Simulation summary

Crystal; Space group; Case; Theory; Remark; Result
TiTaSb; I4/mmm; -; GGA-PBEsol; -; average volume per atom 19 A^3/atom
Mg2LiInS4; I-42m; -; r²SCAN; -; effective mass of electrons 0.34 m_0
CsTlSe; P4/nmm; -; WC; -; calculated minimum direct band gap 1.016 eV
Ga₃AlAg₆Sr₂; P-6m2, #187; -; r²SCAN; doubtful; DOS within ~0.4 eV of E_F 0.412 states/eV per atom
SnSi₇; P3m1, #156; -; r²SCAN; -; DOS within ~0.2 eV of E_F 0.064 states/eV per atom
YLaTe₂N₆; Amm2, #38; -; rVV10; -; DOS within ~0.2 eV of E_F 0.273 states/eV per atom
Ga₂In₂AsP₂Sb; P2, #3; -; HISS; -; average volume per atom 25 A^3/atom
AgCsI₂; P4/nmm, #129; -; optB86b-vdW; -; average volume per atom 41 A^3/atom
AlGaIn₂As₄; Amm2, #38; -; GGA-PBEsol; -; average volume per atom 25 A^3/atom
Bi₂Au₃KRb₂; R-3m, #166; P = 3 GPa; HSE06; -; lowest Γ-point phonon frequency excluding acoustic modes (imaginary reported as negative) 34.95 cm-1
LaCaNO; R3m, #160; lattice fixed to that of SrLaNO; r²SCAN; -; calculated minimum direct band gap 2.345 eV
Zr₃S₅Se; Cm, #8; -; r2SCAN+D3(BJ); -; calculated minimum direct band gap 1.181 eV